Computed values

formula; space group; case; theory; remark; surface energy σ [J/m2]
CuPt(110) surface; P4/mmm, tetragonal; 7.8 Å thin film; DFT (PBEsol); doubtful: it includes the strain energy of another functional's geometry; 2.1